At the LDA level, the (100) facet of θ-aluminium oxide in C2/m (11.5 Å thick film) (remark: doubtful: it includes the strain energy of another functional's geometry) shows a γ_surf of 0.95 J m-2. Experimentally, Al2O3 (phase not stated) has a mean surface energy of 0.905 J/m² (face).